crystal; case; functional; remark; log10 of the uptake rate on Ru(0001) over that on hydroxylated Si3N4 at 150 °C
bare Ru(0001) surface relative to the β-Si3N4(0001) surface with OH and NH densities of 6.0 and 6.0 nm⁻²; initial uptake of tricarbonyl(trimethylenemethane)ruthenium with no inhibitor, P_prec = 10 Pa; transition-state theory on optB88-vdW//r2SCAN+rVV10 (no better than guessing on published processes); "r2SCAN+rVV10 missed its lab check on sticking probabilities; first steps on ideal surfaces, not a film's selectivity; the slab has a lower form; this approach missed its lab check on selectivity; uptake on Ru(0001) may be too high; uptake on hydroxylated Si3N4 may be too low"; 12.8